| formula | space group | case | method | remark | surface energy [J/m²] |
|---|---|---|---|---|---|
| β-Mn-type Mo₃Al₂C | - | (111) surface plane | r2SCAN | - | 2.32 |
| tetragonal In₂SbAs | I4̄2d | (110) surface plane | r2SCAN+rVV10 | - | 0.61 |
| monoclinic Cu₂SiTe₃ | Cc | (133̄) surface plane | r2SCAN+rVV10 | may be polar | 0.50 |
| Hg2InBi5 | Cm | (20-1) surface | r2SCAN+rVV10 | - | 0.43 |
| rhombohedral PtB (platinum monoboride) | R3̄m | (101̄7) surface plane | r2SCAN+D4 | - | 2.15 |
| lanthanum hafnate pyrochlore | - | (331) surface plane | r2SCAN+rVV10 | may be polar | 1.63 |
| rhombohedral Y₃N₂ | R3̄m | (0001) surface plane | r2SCAN | - | 1.03 |
| tetragonal FeCo₂ | P4/mmm | (110) surface plane | r2SCAN | - | 2.55 |
| ScFe2 | Fd-3m | (110) surface | r2SCAN | - | 2.07 |
| orthorhombic ErWC₂ | Pnma | (102) surface plane | r2SCAN | - | 2.01 |
| Cu3Au-type MnZn₃ | - | (100) surface plane | r2SCAN | - | 1.39 |
| Mg3Te2Se | Cmc21 | (310) surface | r2SCAN+rVV10 | - | 0.48 |
| tetragonal Ni₈Si | I4/mmm | (301) surface plane | r2SCAN | - | 2.08 |
| rhombohedral ScFeCo₂ | R3̄m | (112̄0) surface plane | r2SCAN | - | 2.30 |
| orthorhombic Zr₃ZnN | Cmcm | (130) surface plane | r2SCAN+rVV10 | - | 2.03 |
| trigonal CaAg₆Ge₂ | P3̄m1 | (011̄3) surface plane | r2SCAN+rVV10 | - | 1.06 |
| orthorhombic Sr₂Ga | Pnma | (102) surface plane | r2SCAN+rVV10 | - | 0.64 |
| orthorhombic La₂MgO₄ | Cmce | (131) surface plane | r2SCAN | - | 1.14 |
| orthorhombic MgGaF₅ | C222₁ | (130) surface plane | r2SCAN | - | 0.75 |
| monoclinic Ca₂Pd₂Sn | C2/c | (101) surface plane | r2SCAN | - | 0.83 |
| D019 WIr3 | P63/mmc | (20-21) surface | r2SCAN | - | 3.19 |
| rhombohedral La₃BiS₆ | R3̄ | (0001) surface plane | r2SCAN+rVV10 | may be polar | 0.67 |
| V3Fe | Pm-3n | (321) surface, no spin | PBEsol | - | 3.31 |
| monoclinic Sc₅As₂ | C2/c | (113̄) surface plane | r2SCAN | - | 1.25 |